Simulation summary

1. clean Cu(110) surface after uptake of 11.2 I atoms/nm², removal of one surface atom as CuI2(g), simulation cell with a 0.72 nm² cross-section parallel to the surface: rev-vdW-DF2//r2SCAN+rVV10 (remark: not checked against measurements; a rebuilt layer, which a real surface needn't reach; an upper bound) energy of removal at the most favourable site found, using surface ligands where any are needed 1.89 eV
2. initially bare Si0.5Ge0.5(100), with buckled dimers (p(2×2)), after adsorbing 3.3 HCl per nm², removal of one surface atom as GeH(g), simulation cell with a 1.23 nm² cross-section parallel to the surface: r2SCAN+rVV10 (remark: not checked against measurements; an upper bound; one random arrangement of the alloy) energy of removal at the most favourable site found, using surface ligands where any are needed 5.86 eV
3. silicon (111), monolayer hydrogen-terminated (one H per top Si atom), after 2.6 H per nm² are replaced by bromine, removal of one surface atom as SiBr2(g), simulation cell with a 1.15 nm² cross-section parallel to the surface: HSE06//r2SCAN+rVV10 (remark: not checked against measurements; an upper bound) energy of removal at the most favourable site found, using surface ligands where any are needed 6.41 eV
4. clean Al(111) surface after uptake of 3.6 H atoms/nm², removal of one surface atom as AlH(g), simulation cell with a 0.83 nm² cross-section parallel to the surface: rev-vdW-DF2//r2SCAN+rVV10 (remark: not checked against measurements; an upper bound) energy of removal at the most favourable site found, using surface ligands where any are needed 2.75 eV